When C$_{16}$H$_{22}$Cl$_2$N$_2$O$_6$PdS$_2$ (P-1, no. 2) is calculated with r2SCAN+rVV10, the electrons per atom (filled shells, C 2p) is 2.8, the band centre from the valence band top (filled shells, C 2p) is -5.09 eV, the electrons per atom (filled shells, O 2p) is 4.7, the band centre from the valence band top (filled shells, O 2p) is -3.35 eV, the electrons per atom (filled shells, S 3p) is 2.7 and the band centre from the valence band top (filled shells, S 3p) is -4.14 eV.

We ran r2SCAN on Ba2Pt4GaSn3 (P-4m2) and found that its electrons per atom (filled shells, Ga 4p) is 2.2, its band centre from the Fermi level (filled shells, Ga 4p) is -3.09 eV, its electrons per atom (filled shells, Sn 5s) is 1.5, its band centre from the Fermi level (filled shells, Sn 5s) is -7.59 eV, its electrons per atom (filled shells, Sn 5p) is 2.9 and its band centre from the Fermi level (filled shells, Sn 5p) is -3.17 eV.

We ran r2SCAN+U on CeCr4Mn3O12 (Im-3, cubic) and found that its electrons per atom (filled shells, Ce 5d) is 1.2, its band centre from the valence band top (filled shells, Ce 5d) is -5.15 eV, its electrons per atom (filled shells, Ce 4f) is 1.2, its band centre from the valence band top (filled shells, Ce 4f) is -0.39 eV, its electrons per atom (filled shells, Mn 3d) is 4.9 and its band centre from the valence band top (filled shells, Mn 3d) is -5.29 eV.

We ran r2SCAN on Au5ZnBi (P4/mmm) and found that its electrons per atom (filled shells, Bi 6p) is 3.3 and its band centre from the Fermi level (filled shells, Bi 6p) is -3.24 eV.

We ran r2SCAN on NiRu$_3$Sb$_8$ (P2/m, no. 10) and found that its electrons per atom (filled shells, Ni 3d) is 8.9, its band centre from the Fermi level (filled shells, Ni 3d) is -2.64 eV, its electrons per atom (filled shells, Ru 4d) is 7.6, its band centre from the Fermi level (filled shells, Ru 4d) is -2.60 eV, its electrons per atom (filled shells, Sb 5s) is 1.7 and its band centre from the Fermi level (filled shells, Sb 5s) is -9.72 eV.

When Cs2AgCdF6 (I4/mmm) is calculated with r2SCAN, the electrons per atom (filled shells, F 2p) is 5.8 and the band centre from the valence band top (filled shells, F 2p) is -2.75 eV.

When BaPd$_2$GeAs (I4/mmm, no. 139) is calculated with r2SCAN, the electrons per atom (filled shells, Ge 4p) is 2.9, the band centre from the Fermi level (filled shells, Ge 4p) is -2.88 eV, the electrons per atom (filled shells, As 4s) is 1.7, the band centre from the Fermi level (filled shells, As 4s) is -11.06 eV, the electrons per atom (filled shells, As 4p) is 3.9 and the band centre from the Fermi level (filled shells, As 4p) is -3.24 eV.

When Hf$_2$Ni$_3$Ag (P4mm, no. 99) is calculated with r2SCAN, the electrons per atom (filled shells, Hf 5d) is 3.2, the band centre from the Fermi level (filled shells, Hf 5d) is -2.46 eV, the electrons per atom (filled shells, Ni 3d) is 8.9, the band centre from the Fermi level (filled shells, Ni 3d) is -1.74 eV, the electrons per atom (filled shells, Ag 4d) is 9.7 and the band centre from the Fermi level (filled shells, Ag 4d) is -5.44 eV.

When BaAg2SiTe4 (I222) is calculated with r2SCAN+rVV10, the electrons per atom (filled shells, Ag 4d) is 9.9, the band centre from the Fermi level (filled shells, Ag 4d) is -4.74 eV, the electrons per atom (filled shells, Ba 5p) is 6.0, the band centre from the Fermi level (filled shells, Ba 5p) is -14.34 eV, the electrons per atom (filled shells, Si 3p) is 2.5 and the electrons per atom (filled shells, Te 5s) is 1.8.

We ran r2SCAN+rVV10 on KTl$_2$TaSe$_4$ (I-42m, no. 121) and found that its electrons per atom (filled shells, Se 4p) is 4.6 and its band centre from the valence band top (filled shells, Se 4p) is -1.64 eV.

We ran r2SCAN on RbKReH$_9$ (Pnma, no. 62) and found that its electrons per atom (filled shells, H 1s) is 1.2 and its band centre from the valence band top (filled shells, H 1s) is -1.11 eV.

We ran r2SCAN on K$_2$USnO$_6$ (Fm-3m, no. 225) and found that its electrons per atom (filled shells, K 3p) is 6.0, its band centre from the valence band top (filled shells, K 3p) is -11.28 eV, its electrons per atom (filled shells, U 6d) is 1.8, its band centre from the valence band top (filled shells, U 6d) is -2.83 eV, its electrons per atom (filled shells, U 5f) is 2.5 and its band centre from the valence band top (filled shells, U 5f) is -1.82 eV.

When La$_5$Ni$_2$Cu$_5$ (C2/m, no. 12) is calculated with r2SCAN, the electrons per atom (filled shells, La 5d) is 2.4, the band centre from the Fermi level (filled shells, La 5d) is -2.02 eV, the electrons per atom (filled shells, La 4f) is 0.2, the band centre from the Fermi level (filled shells, La 4f) is -1.70 eV, the electrons per atom (filled shells, Ni 3d) is 8.9 and the band centre from the Fermi level (filled shells, Ni 3d) is -1.70 eV.

We ran r2SCAN+rVV10 on K$_6$PbBr$_8$ (R-3, no. 148) and found that its electrons per atom (filled shells, K 3p) is 6.0, its band centre from the valence band top (filled shells, K 3p) is -12.06 eV, its electrons per atom (filled shells, Pb 6s) is 2.0, its band centre from the valence band top (filled shells, Pb 6s) is -6.09 eV, its electrons per atom (filled shells, Pb 6p) is 1.4 and its electrons per atom (filled shells, Br 4p) is 5.7.

When Ni5Pt (P-62m) is calculated with r2SCAN, the electrons per atom (filled shells, Ni 3d) is 8.8, the band centre from the Fermi level (filled shells, Ni 3d) is -2.21 eV, the electrons per atom (filled shells, Pt 5d) is 9.0 and the band centre from the Fermi level (filled shells, Pt 5d) is -4.26 eV.

We ran r2SCAN on MgWB$_4$ (Immm, no. 71) and found that its electrons per atom (filled shells, W 5d) is 4.9, its band centre from the Fermi level (filled shells, W 5d) is -4.10 eV, its electrons per atom (filled shells, B 2p) is 2.7 and its band centre from the Fermi level (filled shells, B 2p) is -5.59 eV.

When C16H32N6NiO14 (P-1) is calculated with r2SCAN+rVV10, the electrons per atom (filled shells, C 2p) is 2.7, the band centre from the valence band top (filled shells, C 2p) is -5.27 eV, the electrons per atom (filled shells, O 2p) is 4.9 and the band centre from the valence band top (filled shells, O 2p) is -4.20 eV.

When Y2MgNi4Ga3 (P-4m2) is calculated with r2SCAN, the electrons per atom (filled shells, Y 4d) is 2.1, the band centre from the Fermi level (filled shells, Y 4d) is -2.43 eV, the electrons per atom (filled shells, Ni 3d) is 8.9, the band centre from the Fermi level (filled shells, Ni 3d) is -1.92 eV, the electrons per atom (filled shells, Ga 4s) is 1.3 and the band centre from the Fermi level (filled shells, Ga 4s) is -6.89 eV.

When Ca$_2$Ir$_2$AlSn$_3$ (Cm, no. 8) is calculated with r2SCAN, the electrons per atom (filled shells, Sn 5p) is 2.9 and the band centre from the Fermi level (filled shells, Sn 5p) is -3.22 eV.

We ran r2SCAN on Ba$_4$La$_3$F$_{17}$ (P1, no. 1) and found that its electrons per atom (filled shells, F 2p) is 5.6 and its band centre from the valence band top (filled shells, F 2p) is -1.77 eV.

We ran r2SCAN on ScTaPd2Sn2 (Pmn21) and found that its electrons per atom (filled shells, Sc 3d) is 1.8, its band centre from the valence band top (filled shells, Sc 3d) is -1.90 eV, its electrons per atom (filled shells, Ta 5d) is 3.8, its band centre from the valence band top (filled shells, Ta 5d) is -2.40 eV, its electrons per atom (filled shells, Pd 4d) is 9.2 and its band centre from the valence band top (filled shells, Pd 4d) is -4.17 eV.

We ran r2SCAN on CaAlCmO$_4$ (I4mm, no. 107) and found that its electrons per atom (filled shells, O 2p) is 5.1 and its band centre from the valence band top (filled shells, O 2p) is -2.61 eV.

We ran r2SCAN+U on Na$_2$HgNiF$_6$ (P2$_1$/c, no. 14) and found that its electrons per atom (filled shells, Hg 5d) is 9.9, its band centre from the valence band top (filled shells, Hg 5d) is -4.40 eV, its electrons per atom (filled shells, Ni 3d) is 8.1, its band centre from the valence band top (filled shells, Ni 3d) is -1.74 eV, its electrons per atom (filled shells, F 2p) is 5.7 and its band centre from the valence band top (filled shells, F 2p) is -2.92 eV.

When Ca$_3$Cu$_4$Sn$_7$ (C2/m, no. 12) is calculated with r2SCAN, the electrons per atom (filled shells, Cu 3d) is 9.8, the band centre from the Fermi level (filled shells, Cu 3d) is -3.34 eV, the electrons per atom (filled shells, Sn 5s) is 1.6, the band centre from the Fermi level (filled shells, Sn 5s) is -7.25 eV, the electrons per atom (filled shells, Sn 5p) is 3.1 and the band centre from the Fermi level (filled shells, Sn 5p) is -2.95 eV.